First-principles data

atomic nitrogen on Co(0001) precovered with a monolayer of H at fcc hollow sites, θ = 1.19 nm⁻²; RPBE (remark: at best metastable, as a reacted form is lower in r2SCAN+rVV10); shortest interfacial N-Co bond, adsorbate N to substrate Co 1.79 Å